Calculated properties

According to optB88-vdW, Hg1 O3 Re1 [Pm-3m, No. 221] has a DOS near EF (about ±0.4 eV) of 0.574 states/eV per atom.
According to r²SCAN, Ir1 Pd1 Si4 Ti2 [Pm, No. 6] has a DOS near EF (about ±0.4 eV) of 0.511 states/eV per atom.